Calculated properties

1. gaseous Sc(SiH3)Cl2, name: dichloro(silyl)scandium: B2GP-PLYP-D3(BJ)//ωB97X-D3(BJ) (remark: not checked against measurements) vertical ionization energy 9.17 eV, adiabatic ionization energy (the cation is rearranged) 8.03 eV, vertical electron affinity 1.54 eV, adiabatic electron affinity 1.83 eV, anion vertical detachment energy 2.09 eV
2. gaseous AlMe2(NCO), name: (isocyanato)dimethylaluminium: CCSD(T)//ωB97X-D3(BJ) (remark: not checked against measurements) vertical ionization energy 10.18 eV, adiabatic ionization energy 9.53 eV, adiabatic electron affinity 0.46 eV, anion vertical detachment energy 1.37 eV
3. gaseous Ph, name: phenyl radical: CCSD(T)//ωB97X-D3(BJ) (remark: not checked against measurements) vertical ionization energy 9.10 eV, vertical electron affinity 0.63 eV, anion vertical detachment energy 1.44 eV
4. gaseous ScH(NHMe)2, name: hydridobis(methylamido)scandium: r2SCAN-D4//ωB97X-D3(BJ) (remark: not checked against measurements) vertical ionization energy 7.91 eV, adiabatic ionization energy (the cation is rearranged) 6.48 eV, adiabatic electron affinity 0.36 eV, anion vertical detachment energy 0.63 eV
5. gaseous SiCl2(OSiH3), name: dichloro(siloxo)silicon: PBE0-D3(BJ)//ωB97X-D3(BJ) (remark: not checked against measurements) vertical ionization energy 8.88 eV, adiabatic ionization energy 7.37 eV, vertical electron affinity 1.48 eV, adiabatic electron affinity 2.55 eV, anion vertical detachment energy 3.56 eV
6. gaseous MoO2Cl(OMe), name: chloro(methoxo)dioxomolybdenum: CCSD(T)//ωB97X-D3(BJ) (remark: not checked against measurements) vertical ionization energy 11.50 eV, adiabatic ionization energy 10.87 eV, vertical electron affinity 0.80 eV, adiabatic electron affinity 1.87 eV, anion vertical detachment energy 2.52 eV
7. gaseous AsOI, name: iodooxoarsenic: B2GP-PLYP-D3(BJ)//ωB97X-D3(BJ) (remark: not checked against measurements) vertical ionization energy 10.17 eV, adiabatic ionization energy 9.44 eV, adiabatic electron affinity 1.92 eV
8. gaseous RuI3, name: ruthenium triiodide: ωB97M-V//ωB97X-D3(BJ) (remark: not checked against measurements) vertical ionization energy 8.68 eV, adiabatic electron affinity 3.98 eV
9. gaseous Al(EtCp)Me, name: (ethylcyclopentadienyl)(methyl)aluminium: PBE0-D3(BJ)//ωB97X-D3(BJ) (remark: not checked against measurements) vertical ionization energy 6.02 eV, adiabatic ionization energy 4.90 eV, vertical electron affinity 0.19 eV, adiabatic electron affinity (the anion is rearranged) 0.92 eV, anion vertical detachment energy (the anion is rearranged) 1.85 eV
10. gaseous RhCl(PF3), name: chloro(trifluorophosphine)rhodium: B2GP-PLYP-D3(BJ)//ωB97X-D3(BJ) (remark: not checked against measurements; a ground state's spin is unsure) vertical ionization energy 9.77 eV, adiabatic ionization energy 8.72 eV, vertical electron affinity 2.94 eV, adiabatic electron affinity 3.29 eV
11. gaseous HfCl2(NH2)2, name: diamidodichlorohafnium: PBE0-D3(BJ)//ωB97X-D3(BJ) (remark: not checked against measurements) vertical ionization energy 9.68 eV, adiabatic ionization energy 8.96 eV, adiabatic electron affinity 0.16 eV, anion vertical detachment energy 1.74 eV
12. gaseous SOF4, name: thionyl tetrafluoride: B2GP-PLYP-D3(BJ)//ωB97X-D3(BJ) (remark: not checked against measurements) vertical ionization energy 13.45 eV, adiabatic ionization energy 12.26 eV, anion vertical detachment energy 4.51 eV